Ba2AgWO6 (C2/m) by r2SCAN meta-GGA => crystallographic density Dx 7.47 g/cm³, cohesive energy 5.55 eV atom⁻¹